Computed values

InAlSb2 [R3m], Pb substituting for In, under -1% of biaxial strain in the (0001) plane ({111} on the underlying cubic axes), 1 in 7 by DFT-PBEsol (remark: doubtful) → substitution energy 0.82 eV
Pd5Al3 [Pbam, orthorhombic], substitutional Ni impurity at the Al site (8-fold site), 1 of 12 replaced by DFT-r2SCAN → substitution energy 1.75 eV